When the etch step (*O)Si(CH3)3 + HCl(g) + H2O(g) → (*O)SiCl(CH3)2 + CH4(g) + H2O(g) (HCl replacing CH3, with H2O as the proton's relay) on (101) surface of α-cristobalite SiO2 bearing 2.4 trimethylsiloxy and 2.4 OH groups per nm² (1.63 nm² cell) is calculated with r²SCAN+rVV10, the ω_imag at the TS, lower bound on its absolute value is 578 cm-1.